| formula | case | method | remark | thermochemical threshold energy at 0 K [eV] |
|---|---|---|---|---|
| gas-phase dissociative electron attachment e⁻ + GaMe(OH2) → Ga(OH2)⁻ (as loosely held pieces) + CH3 | - | ωB97M-V//ωB97X-D3(BJ) | not checked against measurements | 2.33 |
| gas-phase dissociative electron attachment e⁻ + W(O)Me → WMe + O⁻ | - | r2SCAN-D4//ωB97X-D3(BJ) | not checked against measurements | 5.89 |
| gas-phase ion-pair formation e⁻ + Nb(O)Me2 → NbMe2⁺ + O⁻ + e⁻ | - | PBE0-D3(BJ)//ωB97X-D3(BJ) | not checked against measurements | 12.83 |
| dissociative electron ionisation of isolated InCl₂(OSiH₃) (products: InCl₂, rearranged SiH₃O⁺, 2 e⁻) | - | CCSD(T)//ωB97X-D3(BJ) | not checked against measurements | 9.95 |
| the gas-phase dissociative electron attachment e⁻ + BEt3 → BEt2 + C2H5⁻ | - | ωB97M-V//ωB97X-D3(BJ) | not checked against measurements | 4.56 |
| the gas-phase ion-pair formation e⁻ + InCl3(NCMe) → InCl2(NCMe)⁺ + Cl⁻ + e⁻ | NCMe: acetonitrile | r2SCAN-D4//ωB97X-D3(BJ) | not checked against measurements | 7.08 |
| the gas-phase ion-pair formation e⁻ + AlH2(NEtMe) → AlH(NEtMe)⁺ + H⁻ + e⁻ | - | r2SCAN-D4//ωB97X-D3(BJ) | not checked against measurements | 9.10 |
| gas-phase dissociative ionization e⁻ + AlMe(Me-amd) → AlMe⁺ + Me-amd + 2 e⁻ | Me-amd: N,N'-dimethylacetamidinato | B2GP-PLYP-D3(BJ)//ωB97X-D3(BJ) | not checked against measurements | 11.18 |
| gas-phase dissociative ionization e⁻ + SiH2(OtBu) → SiH2⁺ + OtBu + 2 e⁻ | - | r2SCAN-D4//ωB97X-D3(BJ) | not checked against measurements | 12.78 |
| dissociative electron ionisation of isolated Sn(OAc)₂ (products: Sn(OAc), rearranged OAc⁺, 2 e⁻) | - | PBE0-D3(BJ)//ωB97X-D3(BJ) | not checked against measurements | 11.85 |
| the gas-phase dissociative electron attachment e⁻ + Ru(acac)2(CO)2 → Ru(acac)(CO)2⁻ + acac | acac: acetylacetonato | B2GP-PLYP-D3(BJ)//ωB97X-D3(BJ) | not checked against measurements | 0.85 |
| electron-induced heterolytic cleavage SiFI → SiI⁺ + F⁻ in the gas phase | - | ωB97M-V//ωB97X-D3(BJ) | not checked against measurements | 9.97 |
| gas-phase electron-impact dissociative ionization RuOBr + e⁻ → O⁺ + RuBr + 2e⁻ | - | CCSD(T)//ωB97X-D3(BJ) | not checked against measurements; a large triples correction; a ground state's spin is unsure | 18.25 |
| gas-phase DEA reaction TaOI + e⁻ → TaO⁻ + I | - | PBE0-D3(BJ)//ωB97X-D3(BJ) | not checked against measurements; a ground state's spin is unsure | 2.20 |
| electron-induced heterolytic cleavage PCl₂(SH) → PCl(SH)⁺ + Cl⁻ in the gas phase | - | ωB97M-V//ωB97X-D3(BJ) | not checked against measurements | 7.55 |
| gas-phase dissociative ionization e⁻ + BiPh2 → BiPh + Ph⁺ + 2 e⁻ | - | PBE0-D3(BJ)//ωB97X-D3(BJ) | not checked against measurements | 10.46 |
| gas-phase ion-pair formation e⁻ + IrCp(cod) → Ir(cod)⁺ + Cp⁻ + e⁻ | cod: 1,5-cyclooctadiene | B2GP-PLYP-D3(BJ)//ωB97X-D3(BJ) | not checked against measurements | 9.17 |
| gas-phase dissociative ionization e⁻ + acnac → CH3C(O)CHC(CH3)N + CH3⁺ + 2 e⁻ | parent molecule: the neutral radical of the 4-methylamino-3-penten-2-onato ligand | CCSD(T)//ωB97X-D3(BJ) | not checked against measurements | 12.85 |
| the gas-phase ion-pair formation e⁻ + Zn(NiPr2) → Zn⁺ + NiPr2⁻ + e⁻ | - | B2GP-PLYP-D3(BJ)//ωB97X-D3(BJ) | not checked against measurements | 9.10 |
| gas-phase dissociative ionization e⁻ + HfCp2(OMe)2 → HfCp(OMe)2⁺ + Cp + 2 e⁻ | - | r2SCAN-D4//ωB97X-D3(BJ) | not checked against measurements | 9.17 |
| gas-phase dissociative electron attachment e⁻ + Si(vinyl) → Si + C2H3⁻ | - | r2SCAN-D4//ωB97X-D3(BJ) | not checked against measurements | 2.91 |
| the gas-phase dissociative ionization e⁻ + GeMeF3 → GeF3⁺ + CH3 + 2 e⁻ | - | CCSD(T)//ωB97X-D3(BJ) | not checked against measurements | 13.79 |
| gas-phase reaction e + HfF(NH₃) → NH₃⁺ + HfF + 2e | - | CCSD(T)//ωB97X-D3(BJ) | not checked against measurements | 10.99 |
| gas-phase dissociative ionization e⁻ + MoCpF → MoF⁺ + Cp + 2 e⁻ | - | B2GP-PLYP-D3(BJ)//ωB97X-D3(BJ) | not checked against measurements | 12.18 |